Calculations on NiZrGe (Pnma, #62) (+2% [010] uniaxial strain) with PBEsol+DMFT yield a highest long-lived on-site d-electron moment in the paramagnetic (PM) phase of 0.052 μ_B, a largest instantaneous d-shell magnetic moment of 1.014 μ_B and a mass enhancement factor of 1.183.

With PBEsol+DMFT, we obtain for NiAg3 (P63/mmc) a highest long-lived on-site d-electron moment in the paramagnetic (PM) phase of 0.495 μ_B, a largest instantaneous d-shell magnetic moment of 0.998 μ_B and a mass enhancement factor of 2.402.

With PBEsol+DMFT, we obtain for Ni5Fe (Cmmm, #65) a highest long-lived on-site d-electron moment in the paramagnetic (PM) phase of 2.485 μ_B and a largest instantaneous d-shell magnetic moment of 2.725 μ_B.

Calculations on NiSeS (P213, #198) with PBEsol+DMFT yield a highest long-lived on-site d-electron moment in the paramagnetic (PM) phase of 0.272 μ_B, a largest instantaneous d-shell magnetic moment of 1.067 μ_B and a mass enhancement factor of 1.535.

Calculations on Cr2Ti3C2N3 (R3m, #160) with PBEsol+DMFT yield a highest long-lived on-site d-electron moment in the paramagnetic (PM) phase of 2.409 μ_B and a largest instantaneous d-shell magnetic moment of 2.767 μ_B.

With PBEsol+DMFT, we obtain for RuKRb2F6 (Fm-3m, #225) a highest long-lived on-site d-electron moment in the paramagnetic (PM) phase of 0.959 μ_B and a largest instantaneous d-shell magnetic moment of 1.228 μ_B.

Calculations on Ti6HfAl (P-6m2) with PBEsol+DMFT yield a highest long-lived on-site d-electron moment in the paramagnetic (PM) phase of 0.164 μ_B, a largest instantaneous d-shell magnetic moment of 1.674 μ_B and a mass enhancement factor of 1.198.

Calculations on TaTiBa2O6 (Fm-3m, #225) with PBEsol+DMFT yield a highest long-lived on-site d-electron moment in the paramagnetic (PM) phase of 0.376 μ_B, a largest instantaneous d-shell magnetic moment of 1.308 μ_B and a mass enhancement factor of 1.608.

Calculations on Co3Ag3Mo2 (Amm2, #38) with PBEsol+DMFT yield a highest long-lived on-site d-electron moment in the paramagnetic (PM) phase of 0.378 μ_B, a largest instantaneous d-shell magnetic moment of 1.879 μ_B and a mass enhancement factor of 1.440.

With PBEsol+DMFT, we obtain for RhBaO6Br (P312, #149) a highest long-lived on-site d-electron moment in the paramagnetic (PM) phase of 0.045 μ_B and a largest instantaneous d-shell magnetic moment of 1.178 μ_B.

With PBEsol+DMFT, we obtain for Mn2GeI6 (P-31m, #162) a highest long-lived on-site d-electron moment in the paramagnetic (PM) phase of 4.873 μ_B and a largest instantaneous d-shell magnetic moment of 4.885 μ_B.

Calculations on CrRbTe2 (C2/c, #15) with PBEsol+DMFT yield a highest long-lived on-site d-electron moment in the paramagnetic (PM) phase of 3.341 μ_B and a largest instantaneous d-shell magnetic moment of 3.615 μ_B.

Calculations on AgTi (I41/amd, #141) with PBEsol+DMFT yield a highest long-lived on-site d-electron moment in the paramagnetic (PM) phase of 0.747 μ_B, a largest instantaneous d-shell magnetic moment of 1.815 μ_B and a mass enhancement factor of 1.665.

Calculations on MoNi3 (Pmmn) (-2.4% biaxial strain in the (010) plane) with PBEsol+DMFT yield a highest long-lived on-site d-electron moment in the paramagnetic (PM) phase of 0.172 μ_B, a largest instantaneous d-shell magnetic moment of 1.788 μ_B and a mass enhancement factor of 1.333.

Calculations on Cu3AgCo3 (Imm2, #44) with PBEsol+DMFT yield a highest long-lived on-site d-electron moment in the paramagnetic (PM) phase of 1.216 μ_B, a largest instantaneous d-shell magnetic moment of 1.683 μ_B and a mass enhancement factor of 3.033.

Calculations on Fe9PdCo2 (P4/mmm, #123) with PBEsol+DMFT yield a highest long-lived on-site d-electron moment in the paramagnetic (PM) phase of 2.188 μ_B and a largest instantaneous d-shell magnetic moment of 2.555 μ_B.

Calculations on Mn4Ni5 (I4/mmm) (+1.5% biaxial strain in the (001) plane) with PBEsol+DMFT (remark: not the ground state) yield a highest long-lived on-site d-electron moment in the paramagnetic (PM) phase of 3.268 μ_B and a largest instantaneous d-shell magnetic moment of 3.493 μ_B.

With PBEsol+DMFT, we obtain for GaFe3 (Pm-3n, #223) a highest long-lived on-site d-electron moment in the paramagnetic (PM) phase of 1.691 μ_B, a largest instantaneous d-shell magnetic moment of 2.311 μ_B and a mass enhancement factor of 4.177.

With PBEsol+DMFT, we obtain for PdNb2Se6 (C2/m) (-1.5% biaxial strain in the (100) plane, other dimensions held) a highest long-lived on-site d-electron moment in the paramagnetic (PM) phase of 0.054 μ_B, a largest instantaneous d-shell magnetic moment of 1.674 μ_B and a mass enhancement factor of 1.061.

Calculations on CrNi4Se8 (F-43m, #216) with PBEsol+DMFT (remark: not the ground state) yield a highest long-lived on-site d-electron moment in the paramagnetic (PM) phase of 2.602 μ_B and a largest instantaneous d-shell magnetic moment of 3.146 μ_B.

With PBEsol+DMFT, we obtain for KMoBr6 (R-3m) a highest long-lived on-site d-electron moment in the paramagnetic (PM) phase of 1.002 μ_B, a largest instantaneous d-shell magnetic moment of 1.909 μ_B and a mass enhancement factor of 1.774.

With PBEsol+DMFT, we obtain for Al2MoSbO8 (Cmmm, #65) (with the lattice vectors of MoIn2SbO8) a highest long-lived on-site d-electron moment in the paramagnetic (PM) phase of 0.645 μ_B and a largest instantaneous d-shell magnetic moment of 1.630 μ_B.

With PBEsol+DMFT, we obtain for SnCo2Cr (Fm-3m, #225) (with the lattice vectors of CrRh2Sn) a highest long-lived on-site d-electron moment in the paramagnetic (PM) phase of 3.935 μ_B and a largest instantaneous d-shell magnetic moment of 4.096 μ_B.

With PBEsol+DMFT, we obtain for Ni6PdIr2Fe3 (Pmm2, #25) ((001) in-plane biaxial strain of +2.4%) a highest long-lived on-site d-electron moment in the paramagnetic (PM) phase of 2.652 μ_B and a largest instantaneous d-shell magnetic moment of 2.832 μ_B.